DFT results

| Formula | System | Method | Remark | Result |
|---|---|---|---|---|
| (0001) surface of β-Si3N4 with 6.0 NH2 nm⁻² and 6.0 NH nm⁻² | etch step F2(g) → 2 F (near the surface, with no covalent bond to it), with none of the surface's bonds parted, where those two aren't free atoms, but lie 2.0 Å apart as the molecule's anion (the first reaction of F2 near the Si-N back bond of (*N)2SiF2; once the site has reacted with 1 HF; the site also has a dative bond to *NH2), 1.50 nm² surface cell | r2SCAN+rVV10 | not checked against measurements; its electronic state is in doubt; the gas has taken charge in one state, which semilocal DFT tends to put too low | E(product) − E(separated reactants) -1.51 eV |
| HCOOH* → COOH* + H* on Mo(321) already carrying 3.0 × 10¹⁴ (CH3)3CN/cm² | surface cell area 1.67 nm² | r2SCAN+rVV10//rev-vdW-DF2 | not checked against measurements; the layer rearranges into a lower form than its reference; the layer has a lower arrangement that the search missed; the search may have missed a lower arrangement of the layer | reaction energy relative to isolated adsorbed species, without coadsorbate interactions -0.81 eV |
| amorphous Si2N2O with 1.7 NH2, 3.4 OH and 3.4 NH per nm² | etch step (*NH)(*O)SiF2 + HF(g) + NH3(g) → (*NH)SiF3 + *OH + NH3(g) (HF breaking the Si-O back bond, with NH3 as the proton's relay; once the site has reacted with 1 HF), at the Si that starts bonded to F at 1.58, F at 1.60, O at 1.62 and N at 1.68 Å, whose 1.62 Å bond breaks, 1.18 nm² cell | RPBE//r2SCAN+rVV10 | not checked against measurements; one patch of a glass that a learned potential made; one site of one small amorphous model; the surface is metastable, as it has a lower form | energy of reaction for the most favourable site examined, with reactants and products at infinite separation -0.83 eV |
| the reaction SiH2I2* → SiH2I* + I* on Co/Si-terminated CoSi2(110) | - | optB88-vdW//rev-vdW-DF2 | not checked against measurements | reaction energy relative to isolated adsorbed species, without coadsorbate interactions -1.03 eV |
| dissociation of adsorbed Si3H8 into adsorbed SiH3SiHSiH3 and H on the Br-covered, Si-terminated NbSi2(10-12) surface (6.5 Br nm⁻²) | surface cell area 1.53 nm² | r2SCAN+rVV10//rev-vdW-DF2 | not checked against measurements; the surface itself rearranges; an adsorbed state may be short-lived; the layer rearranges into a higher form than its reference, and a lower one may exist | reaction energy relative to isolated adsorbed species, without coadsorbate interactions 0.09 eV |
| surface reaction Mo(NH2)(PF3)4(ads) → Mo(NH2)(PF3)3(ads) + PF3(ads) on Mo/N-terminated β-Mo2N(001) | - | r2SCAN+rVV10//rev-vdW-DF2 | this method puts whole depositions too far uphill | reaction energy relative to isolated adsorbed species, without coadsorbate interactions -0.63 eV |
| hydrogenated amorphous silicon, with 10% H (modelled as H12Si108) | reaction Si-Si + CH3OH → Si-OCH3 + H-Si of one molecule with one Si-Si bond, lowest found in a search over such bonds | r2SCAN on r2SCAN+rVV10 geometries | the same calculation in r2SCAN+rVV10 missed its lab check on reaction energies; a learned potential made the glass; some cells of the glass have a lower form; includes a settling of the glass itself | energy of the product minus that of the free molecule plus the empty glass -1.68 eV |
| CH3OH* → CH2OH* + H* on Rh(111) already carrying 3.0 × 10¹⁴ PF3/cm² | surface cell area 1.01 nm² | rev-vdW-DF2 | not checked against measurements | reaction energy relative to isolated adsorbed species, without coadsorbate interactions -0.11 eV |
| hydroxylated rutile SnO2(110), with 4.7 terminal OH and 4.7 bridging OH per nm² | reaction OH* + N2H4 → NHNH2* + H2O (surface group's replacement), 1.29 nm² cell | r2SCAN+rVV10 | not checked against measurements; other bonds change too; sensitive to the slab's thickness | ΔE_rxn from the separated reactants to the separated products -0.25 eV; desorption energy E_des (gaseous product) 0.02 eV |
| surface reaction Si2H6(ads) → 2 SiH3(ads) on Ir(211) with 1.6 preadsorbed acetylacetonate ligands per nm² | 1.82 nm² cell, acac: acetylacetonate | rev-vdW-DF2 | not checked against measurements; it may split as it lands; a bond is so stretched that an adsorbate may be little more than its pieces; the layer rearranges into a higher form than its reference, and a lower one may exist; an adsorbed state may be short-lived; the layer has a lower arrangement that the search missed | reaction energy relative to isolated adsorbed species, without coadsorbate interactions -3.84 eV |
| surface reaction COOH(a) → CO(a) + OH(a) on ZrSi2(021) terminated by Si (cell with c < a < b) | - | r2SCAN+rVV10//rev-vdW-DF2 | not checked against measurements | reaction energy relative to isolated adsorbed species, without coadsorbate interactions -0.71 eV |
| α-AlF3(01-12) + 1 AlF3 | ligand transfer F* + Al(CH3)3 → CH3* + AlF(CH3)2, which hands CH3 to the added Al atom (originally bonded to 5 F; already with 2 CH3 in place of as many F), 1.92 nm² surface cell | RPBE//r2SCAN+rVV10 | not checked against measurements; other bonds change too; the product has a lower form | ΔE_rxn (separated reactants → separated products) 1.56 eV; desorption energy of the product molecule 1.52 eV |
| reaction Hf(N(CH3)2)3(NH)* → Hf(HN(CH3)2)(N(CH3)2)2N* on Hf/N-terminated HfN(100) | - | rev-vdW-DF2 | this method puts whole depositions too far uphill | reaction energy relative to isolated adsorbed species, without coadsorbate interactions 0.73 eV |
| the reaction Zr(CH3)2* → Zr(CH3)* + CH3* on Al-terminated D023-ZrAl3(110) | - | RPBE//rev-vdW-DF2 | this method puts whole depositions too far uphill | reaction energy relative to isolated adsorbed species, without coadsorbate interactions 0.20 eV |
| bond scission CH2CO* → CH2* + CO* on Si-terminated MnP-structure RhSi(011) (b < a < c) bearing 15.2 Si per nm² | surface cell area 1.58 nm² | rev-vdW-DF2 | not checked against measurements; an adsorbed state may be short-lived; the surface itself rearranges | reaction energy relative to isolated adsorbed species, without coadsorbate interactions 0.18 eV |
| elementary step H2* → 2 H* on the Al/Co-terminated (110) surface of CoAl bearing 7.7 preadsorbed CH3 per nm² | surface cell area 0.91 nm² | r2SCAN+rVV10//rev-vdW-DF2 | not checked against measurements; it may split as it lands; the slab's lower magnetic state isn't used | reaction energy relative to isolated adsorbed species, without coadsorbate interactions -1.18 eV |
| a-AlN | reaction Al-N + H2S → Al-SH + H-N of one molecule with one Al-N bond, single typical site: bond length 1.87 Å, Al under attack with 4 N neighbors, departing N with 3 Al neighbors and angles to the bond of 110° and 114° | r2SCAN on r2SCAN+rVV10 geometries | the same calculation in r2SCAN+rVV10 missed its lab check on reaction energies; a learned potential made the glass; other bonds change too; the search is unsure in glasses with a metal; the molecule falls apart with no barrier; the attacked bond doesn't fully break | energy of the product minus that of the free molecule plus the empty glass 3.92 eV |
| CH3NH* dissociation to CH3N* + H* on the RuAl(110) surface exposing both Al and Ru | - | rev-vdW-DF2 | not checked against measurements | reaction energy relative to isolated adsorbed species, without coadsorbate interactions -0.77 eV |
| reaction Al(N(CH3)2)(iPr-amd)* → Al(iPr-amd)* + N(CH3)2* on Al-terminated NiAl(100) | iPr-amd: N,N'-diisopropylacetamidinate | RPBE//rev-vdW-DF2 | this method puts whole depositions too far uphill | reaction energy relative to isolated adsorbed species, without coadsorbate interactions -0.14 eV |
| elementary step *Si3H8 → *SiH3SiHSiH3 + *H on tetragonal-phase MoSi2(110) with mixed Mo/Si termination | - | rev-vdW-DF2 | not checked against measurements; an adsorbate has partly split | reaction energy relative to isolated adsorbed species, without coadsorbate interactions -0.13 eV |
| a-ZrO2 | reaction Zr-O + H2S → Zr-SH + H-O of one molecule with one Zr-O bond, single typical site: bond length 2.13 Å, Zr under attack with 7 O neighbors, departing O with 3 Zr neighbors and angles to the bond of 123° and 127° | r2SCAN on r2SCAN+rVV10 geometries | the same calculation in r2SCAN+rVV10 missed its lab check on reaction energies; a learned potential made the glass; other bonds change too; the search is unsure in glasses with a metal; the molecule splits at another bond first; the attacked bond doesn't fully break | energy of the product minus that of the free molecule plus the empty glass 1.12 eV |
| Si(110) surface with its remaining dangling bonds terminated by H | reaction C2H4(g) → C2H4* (addition to dangling bonds; one C atom bonds to each site) at two top atoms that face each other across a trough (bare Si and bare Si), 1.25 nm² surface cell | r2SCAN+rVV10 | not checked against measurements | energy of the product relative to the separated reactants -2.96 eV |
| the reaction Al(C2H5)I* → AlI* + C2H5* on Al/Cu-terminated η2-CuAl(001) (axes b < c < a) | - | r2SCAN+rVV10//rev-vdW-DF2 | this method puts whole depositions too far uphill | reaction energy relative to isolated adsorbed species, without coadsorbate interactions -0.03 eV |
| Si0.5Ge0.5(100)(2×1) with two H per dimer (one on each atom) | etch step (*Ge)2(*SiH)Ge• + Cl2(g) → (*Ge)2(*SiH)GeCl + Cl(g) (the dangling bond taking Cl from Cl2), 1.22 nm² surface cell | r2SCAN+rVV10 | not checked against measurements; one random arrangement of the alloy; other bonds change too; without the halogen atom's spin-orbit coupling | ΔE (separated reactants → separated products) -1.23 eV; reaction energy from separated reactants to adsorbed products -2.89 eV |